According to DFT (r2SCAN), the (001) surface of TiMnSb (space group Pnma) (11.7 Å film) (remark: doubtful) has a calculated band-gap energy of 0.00 eV.

At the DFT (PBEsol) level, the Pd2InSb (010) surface (space group P21/c) (9.4 Å thick) shows a calculated band-gap energy of 0.00 eV.

At the hybrid DFT (HSE06) level, WRhNi2 (space group P4/mmm) shows a calculated band-gap energy of 0.00 eV.

At the HSE12s level, the NbMo3 (110) surface (space group Fm-3m) (4.5 Å thick) shows a calculated band-gap energy of 0.00 eV.

At the hybrid DFT (HSE06) level, a thin film exposing the (11-20) face of MgCu2Se2 (about 8 Å thick, orientation given in the ordered crystal's axes, with tellurium in place of the outermost selenium) shows a calculated band-gap energy of 1.52 eV.

According to HSEsol, SrCoSi (space group P4/nmm) has a calculated band-gap energy of 0.00 eV.

At the hybrid DFT (HSE06) level, the La2Rh2Au (110) surface (space group Cmmm) (7.6 Å thick) shows a calculated band-gap energy of 0.00 eV.

At the HSEsol level, the (100) surface of AcZnAsO (space group P4/nmm) (4.1 Å film) shows a calculated band-gap energy of 1.65 eV.

At the LAK level, LiSn3BiTe5 (space group R3m) shows a calculated band-gap energy of 0.51 eV.

According to DFT (r2SCAN), the HfTiCu (110) surface (space group I4mm) (6.4 Å thick) has a calculated band-gap energy of 0.00 eV.

According to hybrid DFT (HSE06), a thin film exposing the (100) face of CuFeSb (thickness ~8 Å, Mn replacing the outermost Cu atoms) has a calculated band-gap energy of 0.00 eV.

According to hybrid DFT (HSE06), Ti2TaNb8 (space group C2/m) has a calculated band-gap energy of 0.00 eV.

At the optB88-vdW level, Hf3In5 (space group Cmmm) shows a calculated band-gap energy of 0.00 eV.

According to hybrid DFT (HSE06), the (100) surface of Ba3Al2Sn2 (space group Immm) (6.9 Å film) has a calculated band-gap energy of 0.00 eV.

According to hybrid DFT (HSE06), a thin film exposing the (110) face of MoIr (approximately 10 Å thick, {100} in cubic notation, with copper replacing the outermost iridium) has a calculated band-gap energy of 0.00 eV.

At the DFT (PBEsol) level, the (10-10) surface of hexagonal YH3O3 (space group P63/m) (10.8 Å film) shows a calculated band-gap energy of 3.86 eV.

At the DFT (r2SCAN) level, the GaAlNSb (010) surface (space group Cc) (7.5 Å thick) shows a calculated band-gap energy of 0.81 eV.

According to hybrid DFT (HSE06), the Cs2PaF7 (001) surface (space group C2/c) (13.9 Å thick) (remark: doubtful: this method may have relaxed the cell to another structure than the given one) has a calculated band-gap energy of 6.64 eV.

At the r2SCAN+SOC level, the AlB2-type zirconium boride (10-11) surface (6.5 Å thick) shows a calculated band-gap energy of 0.00 eV.

At the DFT (PBEsol) level, the (001) surface of CoGeTe (space group Pbca) (11.0 Å film) (remark: doubtful: the gap is so narrow that the bands may be crossed or inverted) shows a calculated band-gap energy of 0.11 eV. Measurements on bulk CoGeTe (orthorhombic, Pbca) find a band gap of 0.6 eV (approximate).

According to DFT (LDA), a 2D sheet of LiScI4 (space group C2/m) (N = 4 layers) has a calculated band-gap energy of 1.44 eV.

According to hybrid DFT (HSE06), tausonite (strontium titanium trioxide) has a calculated band-gap energy of 3.34 eV. Measurements on it find a band gap of 3.2 eV (bulk).

According to hybrid DFT (HSE06), AuGaSe2 (space group I-42m) has a calculated band-gap energy of 2.09 eV.

According to rVV10, MoVSe4 (space group Pmma) has a calculated band-gap energy of 0.00 eV.

According to hybrid DFT (HSE06), the MgNi2Ga (110) surface (space group P4/mmm) (4.1 Å thick) has a calculated band-gap energy of 0.00 eV.

At the N12 level, the Ti2NbSn (110) surface (space group Ama2) (10.7 Å thick) shows a calculated band-gap energy of 0.00 eV.

According to HSEsol, the (100) surface of CdZn2SeTe2 (space group I-4m2) (6.4 Å film) has a calculated band-gap energy of 2.04 eV.

According to HSE06+D3, CaMgP2TeSe5 (space group P1) has a calculated band-gap energy of 2.64 eV.

According to HISS, the SrHN (001) surface (space group Cmcm) (13.6 Å thick) has a calculated band-gap energy of 2.59 eV.

At the hybrid DFT (HSE06) level, a thin film exposing the (110) face of Y8RuCu2 (about 10 Å thick, orientation given in the ordered crystal's axes, with lanthanum in place of the outermost yttrium) shows a calculated band-gap energy of 0.00 eV.

According to TASK, the (10-11) surface of Ni6Ga8Al (space group R-3) (11.1 Å film) has a calculated band-gap energy of 0.00 eV.

At the DFT (r2SCAN) level, the (001) facet of celestine (strontium sulphate) (3.4 Å thick) shows a calculated band-gap energy of 5.27 eV.